Calculated properties

PdCuS2 in Pmna by HSE06 => density of electronic states g(E) within roughly 0.2 eV on either side of the Fermi level 0.241 states/eV per atom
TiSb2 in P4/nmm by HSE06 => density of electronic states g(E) within roughly 0.2 eV on either side of the Fermi level 0.374 states/eV per atom
AgNiZn2 in P4/mmm by r2SCAN+rVV10 => density of electronic states g(E) within roughly 0.2 eV on either side of the Fermi level 0.420 states/eV per atom, ⟨vF⟩ 6.807 10⁵ m/s
Sc5N4 in R-3m by r2SCAN+D3(BJ) => density of electronic states g(E) within roughly 0.2 eV on either side of the Fermi level 0.324 states/eV per atom
Ti2TaMoSi4 in Pmm2 by HSE06 => density of electronic states g(E) within roughly 0.2 eV on either side of the Fermi level 0.365 states/eV per atom
Y3Zn2Ga in P-3m1 by LDA (VWN) => density of electronic states g(E) within roughly 0.2 eV on either side of the Fermi level 0.932 states/eV per atom
YTiIr2Al in I-4m2 by BEEF-vdW => density of electronic states g(E) within roughly 0.2 eV on either side of the Fermi level 0.755 states/eV per atom
BaAu2Zn2 in I4/mmm by WC => density of electronic states g(E) within roughly 0.2 eV on either side of the Fermi level 0.459 states/eV per atom
Ba2CuSi in R3m by r2SCAN => density of electronic states g(E) within roughly 0.2 eV on either side of the Fermi level 0.613 states/eV per atom, ⟨vF⟩ 3.192 10⁵ m/s, directionally averaged bare plasma frequency 2.277 eV, ab-plane unscreened plasma frequency 2.572 eV, c-axis Drude plasma frequency 1.523 eV, ρλ along the c-axis 78.51 10⁻¹⁶ Ω m²
MgPt2Al in P4/mmm by PBEsol => density of electronic states g(E) within roughly 0.2 eV on either side of the Fermi level 0.238 states/eV per atom, GH 76.06 GPa, VRH-averaged elastic modulus E 199.2 GPa, elastic stiffness constant C11 258.9 GPa, elastic stiffness constant C12 123.0 GPa, elastic stiffness constant C13 144.6 GPa
In4NPAs2 in P3m1 by HSE06 => density of electronic states g(E) within roughly 0.2 eV on either side of the Fermi level 0.049 states/eV per atom, GH 28.81 GPa, VRH-averaged elastic modulus E 75.95 GPa, elastic stiffness constant C11 104.2 GPa, elastic stiffness constant C12 54.21 GPa, elastic stiffness constant C13 42.95 GPa
BaIn2Ga2 in I4/mmm, at 4 GPa by AM05 => density of electronic states g(E) within roughly 0.2 eV on either side of the Fermi level 0.210 states/eV per atom
InAuNiSn in P3m1, (11-20) plane strained biaxially by +1.5%, remaining dimensions unchanged by r2SCAN+rVV10 => density of electronic states g(E) within roughly 0.2 eV on either side of the Fermi level 0.504 states/eV per atom, ⟨vF⟩ 7.651 10⁵ m/s, average of the two in-plane principal stresses (tension taken as positive) 3.464 GPa
TiHfGe in P4/nmm by r2SCAN (remark: doubtful: the average over energy may be far from the value at the Fermi level itself, and can even change the other way) => density of electronic states g(E) within roughly 0.2 eV on either side of the Fermi level 0.781 states/eV per atom
YNiAl5 in P4/mmm by r2SCAN+rVV10 => density of electronic states g(E) within roughly 0.2 eV on either side of the Fermi level 0.301 states/eV per atom
Mg3Co2Ga in P4/mmm by PBEsol+SOC (remark: doubtful: the run may have ended in a false, metastable or unconverged electronic or spin state) => density of electronic states g(E) within roughly 0.2 eV on either side of the Fermi level 1.335 states/eV per atom, maximum local spin moment 0.009 μB